crystal & symmetry & method & result \\
\hline
CsTa26Nb4S4 & P4/mmm & r²SCAN & bulk modulus B_0 111 GPa \\
Ca2YCuS4 & Pnma, #62 & a learned potential, on a structure that the potential relaxed and DFT didn't & volume after relaxation with a machine-learning interatomic potential instead of DFT 22.22 Å³ per atom; MLIP formation energy (MLIP-relaxed structure, no DFT relaxation) -2.011 eV atom⁻¹; ML-potential decomposition energy (negative if stable, structure relaxed by the potential and not by DFT) 49 meV atom⁻¹ \\